Calculated properties

1. Sc5GeSe3S2 [No. 8]: DFT-PBEsol DOS near EF (about ±0.4 eV) 0.224 states/eV per atom, Voigt–Reuss–Hill shear modulus 52.15 GPa, Hill Young's modulus EH 127.6 GPa, highest phonon frequency at q = 0 for the cell used in the calculation 302.5 cm^-1, energy of mixing ΔE_mix (reference states: Sc5GeSe5 and Sc5GeS5, both in space group C2/m) 5.553 meV atom⁻¹, Voigt-Reuss-Hill Poisson ratio ν_VRH 0.224